DFT results

1. otherwise clean Si(001)-2×1, reaction SiH2Cl* → SiHCl* + H* (decomposition of an adsorbed fragment; the group's H moves to a surface Si atom that is bonded to its site, and its Si atom bonds to a surface Si atom that is bonded to its site) at neighbouring atoms of two dimers in one row (Si-SiH2Cl and Si-Cl), 2.36 nm² cell: transition-state theory on rev-vdW-DF2//r²SCAN+rVV10 (remark: r2SCAN+rVV10 missed its lab check on barriers; a bare dimer is flat rather than buckled in some state) log10(k/s⁻¹) at 400 °C 9.3, log10(k/s⁻¹) at 600 °C 10.1, log10(k/s⁻¹) at 800 °C 10.5, log10(k/s⁻¹) at 1000 °C 10.9
2. non-crystalline InGaZnO4, O atom (bonded to 3 In and 1 Ga; 3.26 Å from the defect) at interstitial H (charge -1; as H on metal; nearest metals In at 1.8 Å, In at 2.0 Å, Ga at 3.0 Å, Ga at 3.0 Å and In at 3.1 Å): LAK on r²SCAN geometries (remark: such values missed their lab check; a learned potential made the glass; usually not the lowest form at this charge; includes a lasting rearrangement of the glass) C_Q (e²qQ/h) of ¹⁷O 2.45 MHz
3. NiSi2 [Fm-3m], randomly placed interstitial O atoms, 12.1 per 100 lattice sites, atoms at rest, averaged over directions: r²SCAN + Kubo-Greenwood on PBEsol geometries (remark: not checked against measurements; many defects may have changed form on relaxing; not fully relaxed) electrical resistivity in the T → 0 limit 250 μΩ-cm, concentration-normalised residual resistivity of the defects 21 μΩ cm per % of sites
4. bare Ir(111), C atom (bonded to 3 H and N; one of 2 alike) of intact adsorbed SiMe3(NMe2), coverage 0.98 per nm²: r²SCAN ΔSCF on r²SCAN+rVV10 geometries (remark: its lab check passed, but had no case like this) C 1s core-level binding energy relative to E_F (calibrated against one experimental peak) 285.10 eV
5. Ta2N [P-31m], Cl_i migration, at rest Cl takes a site of N and pushes that atom out, in the fastest direction, within the (001) plane, under 1 bar of Cl2, as if the solution stayed dilute and no compound formed: RPBE + harmonic transition-state theory on rescaled r²SCAN geometries and vibrations (remark: not checked against measurements; the lowest interstitial has a host atom off its site, which may take a high barrier to reach; the small cell strains the saddle, raising its energy; reaching this path from the most stable site may cost more) base-10 logarithm of the permeability in atoms per meter per second at 100 °C -67.9, base-10 logarithm of the permeability in atoms per meter per second at 400 °C -30.2, base-10 logarithm of the permeability in atoms per meter per second at 800 °C -12.7
6. alpha-Al2O3 [R-3c], Al vacancy (V_Al), spin state with total moment 1 μB for defect charge -2 and 0 μB for defect charge -3: DFT (r2SCAN) (remark: less sure for a partly filled level; such values missed their lab check) spectral width of the emission at T = 0 K (e⁻ capture, initial q = -2) 0.56 eV, emission FWHM at 0 K for hole capture in charge state -3 0.53 eV
7. otherwise bare AlAs(110), reaction PH3(g) + CH3* → PH2* + CH4(g) (exchange with a surface group; the molecule's H atom bonds to the surface group's C atom, and the rest of the molecule stays on the surface) at a surface Al atom, H on an adjacent As, 1.36 nm² surface cell: transition-state theory on ωB97M-V//r²SCAN+rVV10 (remark: not checked against measurements) log₁₀ of the rate of crossing the barrier from the gas, per free site, in s⁻¹, at p = 1 Torr and T = 400 °C -0.3, log₁₀ of the rate of crossing the barrier from the gas, per free site, in s⁻¹, at p = 1 Torr and T = 550 °C 0.1, log₁₀ of the rate of crossing the barrier from the gas, per free site, in s⁻¹, at p = 1 Torr and T = 700 °C 0.4, log10 of the surface reaction rate constant in s⁻¹, starting from the adsorbed state, at 400 °C 2.5, log10 of the surface reaction rate constant in s⁻¹, starting from the adsorbed state, at 550 °C 4.2, log10 of the surface reaction rate constant in s⁻¹, starting from the adsorbed state, at 700 °C 5.4
8. bare (111)-oriented copper surface, ordered monolayer of the phosphonic acid C8H19O3P (R-PO(OH)2 → RPO3* + H2, R = octyl), surface density 5.21 molecules per nm², 2 in each cell: r²SCAN+rVV10 on rev-vdW-DF2 geometries (remark: not checked against measurements; includes a rearrangement of the surface) grafting energy per molecule from the vapour onto the ungrafted surface (favourable when negative) -1.39 eV
9. AlClI(ads) → AlCl(ads) + I(ads) on NiAl(110) with mixed Al/Ni termination: harmonic transition-state theory on RPBE//rev-vdW-DF2 log10 k_f(200 °C) in s⁻¹ 9.0, log10 k_f(300 °C) in s⁻¹ 9.7, log10 k_f(400 °C) in s⁻¹ 10.2, lg(k_rev/s⁻¹) at 300 °C, site-normalised, unit coverages 9.1
10. Al-terminated γ-TiAl(110) slab with an adsorbed carbon atom: rev-vdW-DF2 (remark: this method missed its lab check) formation energy referenced to gas-phase CH4 and H2 1.24 eV
11. [Zr(C2F3O2)(OH)3(H2O)2] in aqueous solution, distorted octahedral, singlet, ligand bound by 1 carboxyl O; ligand, in any protonation state: trifluoroacetate: B3LYP-D4/C-PCM with no outer waters length of the O–H bond to the most positive H atom 0.971 Å, zero-point energy correction 295.4 kJ mol⁻¹, number of atoms coordinated to Zr 6
12. one Mn atom on free-standing monolayer h-BN with a single B vacancy, at 2% biaxial tension: rev-vdW-DF2 on r²SCAN+rVV10 geometries (remark: not checked against measurements) trans-sheet penetration energy barrier measured from the as-landed position 0.55 eV
13. interstitial Ir in amorphous W2C, inserted into the largest voids, then relaxed, average over sites: DFT (r2SCAN) (remark: a learned potential made the glass) Bader charge of Ir at its equilibrium site -0.73 e, atomic volume of Ir at its relaxed site from Bader analysis 16.7 Å^3, local magnetic moment of Ir in the relaxed position 0.0 μB, minimum interatomic distance to Ir at its resting site 2.10 Å
14. amorphous Si2N2O, reaction Si-N + H2 → Si-H + H-N of one molecule with one Si-N bond, at the bond with the lowest transition state found: rev-vdW-DF2 on r²SCAN+rVV10 geometries (remark: barely checked against measurements; a learned potential made the glass; probably about 0.2 eV too low, to judge by coupled cluster on molecules) activation energy relative to the molecule's lowest-energy state next to the bond 0.62 eV
15. rutile SnO2 [P4_2/mnm], Al substitutional on Sn (Al_Sn), charge 0, spin 1/2, about C2v symmetry, nucleus: Sn with 6 O at 2.07 to 2.10 Å, 3.67 Å from the atom with the most spin, mean of 2 alike: PBEsol on HSE06 geometries Voronoi atomic spin population ρ -0.002 electrons
16. GeFI2 + F⁺ + 2e⁻ channel in the electron ionization of gas-phase GeF2I2: B2GP-PLYP-D3(BJ)//ωB97X-D3(BJ) (remark: not checked against measurements) 0 K thermochemical limit for the reaction 22.30 eV
17. polar orthorhombic (Pca21) ZrO2 with Sb on 12.5% of the cation sites and compensating vacancies on 3.12% of the O sites, zero stress, single Zr28Sb4O62 SQS cell, homogeneous polarization switching with polar and spacer layers interchanged: r²SCAN+rVV10 mean anion–cation relative displacement 0.464 Å, effective charge per anion over the polarization reversal path -1.88 e
18. theta-Al2Cu, Sc substitutional on Cu (Sc_Cu): DFT (PBEsol) (remark: not checked against measurements) Ω_rel 17.1 Å^3, slope of the defect formation energy versus biaxial strain in the (001) plane (tensile positive) -29 meV/%, strain derivative of the defect formation energy under uniaxial tension along [100] -10 meV/%
19. Cl_ad on the Co/Si-terminated (110) facet of CoSi2: r²SCAN+rVV10//rev-vdW-DF2 (remark: the same calculation in rev-vdW-DF2 missed its lab check) adsorption energy ΔE_ads (exothermic negative) -3.52 eV, formation energy referenced to gas-phase HCl and H2 -1.25 eV
20. clean (110) facet of rutile-structured TiO2, etch step *TiBr + HBr(g) → *TiBr-Br + H (on 1 O) (HBr splitting its H-Br bond; once the site has reacted with 1 HBr), in-plane supercell area: 1.15 nm2: rev-vdW-DF2//r²SCAN+rVV10 (remark: not checked against measurements; a barrierless path may exist; a higher saddle may lie on the way; a lower path may exist; other bonds change too; sensitive to the slab's thickness; the product isn't quite the equation's; the saddle covers only a later part of the step; the saddle covers only part of the step) reverse reaction barrier 0.28 eV
21. Zr(CH3)2Cp adsorbed on Si-terminated ZrSi2(021) (axes c < a < b): r²SCAN+rVV10//rev-vdW-DF2 (remark: the same calculation in rev-vdW-DF2 missed its lab check) formation energy with Zr(s), CH4(g) and H2(g) as reference states 4.72 eV
22. regular O site near the interface between amorphous InGaZnO4 and amorphous SiO2 on top of it, 0.1 Å into the amorphous SiO2 from interface 2, total charge +1, reaction: O-H → H on another O, sought towards the channel's middle: hybrid DFT (HSE06) (remark: one path at one site in one model; not checked against measurements) ΔE‡ (forward) 0.81 eV, E_a,rev 1.29 eV, ΔE = E_final − E_initial -0.48 eV
23. gas-phase dissociative ionization e⁻ + Si(OMe)3 → Si(OMe)2 + OCH3⁺ (rearranged) + 2 e⁻: B2GP-PLYP-D3(BJ)//ωB97X-D3(BJ) (remark: not checked against measurements) 0 K thermochemical limit for the reaction 10.02 eV
24. *CH2C → *CHC + *H on TaSi2(10-12) (Si-terminated): r²SCAN+rVV10//rev-vdW-DF2 (remark: not checked against measurements) reaction energy relative to isolated adsorbed species, without coadsorbate interactions -0.11 eV
25. gas-phase dissociative electron attachment e⁻ + SiH3(StBu) → SiH2(StBu)⁻ + H: PBE0-D3(BJ)//ωB97X-D3(BJ) (remark: not checked against measurements) 0 K thermochemical limit for the reaction 1.95 eV
26. amorphous HfO2 film surface with an areal OH density of 6.7/nm², inhibitor layer of isopropanol (bound by iPrOH + OH* → C3H7O* + H2O), 1.19 nm² periodic slab model: rev-vdW-DF2//r²SCAN+rVV10 (remark: r2SCAN+rVV10 missed its lab check on layers' densities and losses; one patch of a glass that a learned potential made; the full layer is unfavourable at 200 °C and 100 Pa) saturated surface coverage, with filling stopped when sites run out or the energy gain per further molecule is more than 0.7 eV below that of the first 5.0 molecules per nm²
27. *AlCl3 → *AlCl2 + *Cl on RuAl(100) (Al-terminated): harmonic transition-state theory on optB88-vdW//rev-vdW-DF2 (remark: the same calculation in rev-vdW-DF2 missed its lab check on barriers; no saddle was found on the path) log10 k_f(200 °C) in s⁻¹ 8.1, log10 k_f(300 °C) in s⁻¹ 9.2, log10 k_f(400 °C) in s⁻¹ 10.0, lg(k_rev/s⁻¹) at 300 °C, site-normalised, unit coverages 12.2, log10 of the reactive sticking coefficient at 300 °C 0.0
28. additional N atom in a-Ti42Si8N50, in one cell, at the highest saddle of the easiest endless path, with nearby atoms Ti 1.89, Ti 1.99, Si 2.21 Å away, without zero-point energy: PBEsol on rescaled r²SCAN geometries (remark: not checked against measurements; the glass itself settled at a site, which makes this unsure; exchange with the host's own atoms wasn't searched, and may be easier; for H in metallic glasses such barriers are mostly above the measured ones; a learned potential made the glass) activation energy for diffusion 3.30 eV
29. rock salt GaN with Zn on 6.25% of the cation sites and Mo on 2.08% of the cation sites, stress-free, one quasi-random Ga44Zn3MoN48 cell: r²SCAN+rVV10 effective coordination number of N 5.9, average bond length l_av of N 2.106 Å
30. reaction MoH2Cp2(g) + 4/3 (CH3)2NNH2(g) → Mo(s) + 2 cyclo[CH2CH2CH2CHCH](g) + 4/3 CH3NCH2(g) + 2/3 N2(g): optB88-vdW//rev-vdW-DF2 (remark: this method missed its lab check, putting depositions too far uphill) electronic energy of reaction -1.59 eV, thermodynamic driving force as ΔG of reaction at 200 °C, each gas at 1 bar -2.97 eV, thermodynamic driving force as ΔG of reaction at 300 °C, each gas at 1 bar -3.26 eV, thermodynamic driving force as ΔG of reaction at 400 °C, each gas at 1 bar -3.54 eV
31. reaction 19/3 AlI3(g) + 5 NiCl2(g) → Ni5Al3(s) + 10/3 AlCl3(g) + 19/2 I2(g): CCSD(T) with measured sublimation enthalpies and rev-vdW-DF2's formation energy of the solid reaction enthalpy at 298 K -1.82 eV
32. polar Pca2₁ Hf0.5Zr0.5O2 with cation-site Ga and anion-site F fractions of 6.25% and 3.12% respectively, zero external stress, one Hf15Zr15Ga2O62F2 SQS supercell, one domain, index 1 for the long axis and 3 for the polar axis, pointing along P relative to fluorite: DFT (PBEsol) (remark: not checked against measurements) elastic constant C11 330 GPa, elastic constant C22 369 GPa, elastic constant C33 375 GPa, elastic constant C23 126 GPa, elastic constant C13 101 GPa, elastic constant C12 125 GPa